Compound & Symmetry & Theory & Polycrystalline shear wave velocity [km/s] & Debye temperature from elastic constants [K] \\
\hline
Zn3CdHg2Se4Te2 & Cm & Stillinger-Weber (force field) & 1.860 & 207.4 \\
Ba3Ca5Cd2 & P1 & MACE-MPA-0 (machine-learned potential) & 1.665 & 157.8 \\
Al4NP3 & R3m & DFT-PBEsol & 4.193 & 534.6 \\
GdYIr3Ga & R3m & DFT (r2SCAN) & 2.165 & 276.2 \\
Al2AuCu9 & P-3m1 & EAM (force field) & 1.454 & 207.3 \\
CdAlGeN3 & P2_1 & DFT-PBEsol & 3.880 & 561.1 \\
ScYAl2N4 & P2/m & DFT-PBEsol & 5.181 & 780.9 \\
ZnHg3S2Se2 & C2 & DFT-PBEsol & 1.576 & 180.0 \\